DFT results

compound  symmetry  functional  volume [Å³ per atom]
Ba₄Bi₃SnO₁₂  No. 148  r2SCAN+rVV10  16